Formula	Space group	System	Functional	Remark	Result
WRu5	-	(10-10) film, about 8 Å thick ({11-20} on the underlying hexagonal axes), with Ir for the outermost Ru	PBEsol+DMFT	-	largest lasting moment of a d shell in the paramagnet 0.110 μB; largest instantaneous moment of a d shell 1.563 μB; mass enhancement of the quasiparticles 1.077
CdCN2	R-3m	vanadium replacing Cd, with 12.5% vanadium	PBEsol+DMFT	-	largest lasting moment of a d shell in the paramagnet 2.969 μB; largest instantaneous moment of a d shell 3.066 μB
Cr2Ca2O5	Cm	-	PBEsol+DMFT	not the ground state	largest lasting moment of a d shell in the paramagnet 2.877 μB; largest instantaneous moment of a d shell 3.031 μB
AgCoTi4	P4/mmm	-	PBEsol+DMFT	-	largest lasting moment of a d shell in the paramagnet 0.340 μB; largest instantaneous moment of a d shell 1.685 μB
Fe3Sc2Si(10-10)	P63/mmc	thickness t = 8.5 Å	PBEsol+DMFT	-	largest lasting moment of a d shell in the paramagnet 2.015 μB; largest instantaneous moment of a d shell 2.373 μB
fergusonite LuNbO4	C2/c	Ru substituting for Nb, 25% Ru	PBEsol+DMFT	-	largest lasting moment of a d shell in the paramagnet 0.866 μB; largest instantaneous moment of a d shell 1.611 μB
MgMn2P2O8F2	P1	neutral F vacancy (next to 2 Mn), 30-atom cell	PBEsol+DMFT	-	largest lasting moment of a d shell in the paramagnet 4.845 μB; largest instantaneous moment of a d shell 4.860 μB
Fe4VTa	F-43m	neutral Ta-site vacancy (v_Ta), 24-atom simulation cell	PBEsol+DMFT	-	largest lasting moment of a d shell in the paramagnet 0.949 μB; largest instantaneous moment of a d shell 2.072 μB